With PBE0-D3(BJ)//ωB97X-D3(BJ), we obtain for the silylation channel of the gas-phase MoO2I2 + SiH4 reaction leading to MoO2(SiH3)I + HI (remark: not checked against measurements) an activation enthalpy at 298 K (from separated reactants, singlet path) of 140.5 kJ/mol.
Calculations on cleavage of fluorine from surface-bound SiClF, with SiCl and F both staying adsorbed, on tetragonal WSi2(112) terminated by silicon with RPBE//rev-vdW-DF2 yield an activation barrier from the adsorbed reactant of 0.77 eV.
Calculations on silicon-site platinum (Pt_Si) in 4H-SiC (hexagonal Si site, spin moment 0 μB in charge state +2 and 1 μB in charge state +1) with DD-r2SCAN (remark: such barriers missed their lab check, and real ones can be far lower) yield a classical capture barrier from the configuration-coordinate curves (hole capture at charge +1) of 0.17 eV and a Marcus capture barrier (hole capture at charge +1) of 0.14 eV.
Calculations on the decomposition of surface-bound CH3CH2CH2 to surface-bound CH3CH2CH and hydrogen adatom on Ru(0001) with RPBE//rev-vdW-DF2 yield an activation barrier from the adsorbed reactant of 0.09 eV.
Calculations on an yttrium interstitial (Y_i) in Si (charge +2, spin 1/2, about C3v symmetry, nucleus: Y with 10 Si at 2.55 to 2.87 Å, part of the defect and with the most spin) with HSE06 (remark: hardly checked against measurements for such a metal; the orbital term is left out, and may be large; the isotropic part lacks core polarization) yield a principal ⁸⁹Y hyperfine value (smallest in size) of 2.08 MHz, a principal ⁸⁹Y hyperfine value (middle in size) of 2.08 MHz and a principal ⁸⁹Y hyperfine value (largest in size) of -3.62 MHz.
With r2SCAN, we obtain for O interstitial in amorphous In-Ga-O (In:Ga = 3:1) (site whose q = 0 relaxed structure is a peroxide, cation distances 2.11 Å (In) and 2.13 Å (In) for one O, 2.12 Å (In) and 2.14 Å (Ga) for the other) (remark: a learned potential made the glass; not checked against measurements, and a related check on crystals missed; a single hole may be bound too weakly; one site in one model; includes a lasting rearrangement of the glass) an effective correlation energy U of -0.30 eV.
With PBEsol, we obtain for Ca5Ir (space group Pnma) (r2SCAN structure, axes c < a < b) a ballistic conductance per area (across the (001) plane) of 0.250 ×10¹⁵ S/m², a ballistic conductance per area (across the (100) plane) of 0.241 ×10¹⁵ S/m², a ballistic conductance per area (across the (010) plane) of 0.235 ×10¹⁵ S/m², a ballistic conductance per area (across the (110) plane) of 0.239 ×10¹⁵ S/m², a ballistic conductance per area (across the (101) plane) of 0.236 ×10¹⁵ S/m² and a ballistic conductance per area (across the (011) plane) of 0.250 ×10¹⁵ S/m².
Calculations on calcium- and titanium-codoped wurtzite AlN, with 8.33% and 8.33% of cation sites occupied, respectively ((0001) film, in-plane biaxial strain +1%, a single quasi-random Al40Ca4Ti4N48 configuration) with r2SCAN+rVV10 yield a volume per cation site of 22.24 Å³, a c/a ratio of 1.550, a mean internal parameter u of 0.3890 and a mean in-plane stress (positive if tensile) of 3.7 GPa.